1. NbAlPbSrO₆ [F-43m]: MS-B86bl (remark: doubtful: the cell and its end members may not have kept one structure) E_mix (ref. Sr₂AlNbO₆ and Pb₂AlNbO₆, both Fm-3m) -1.752 meV per atom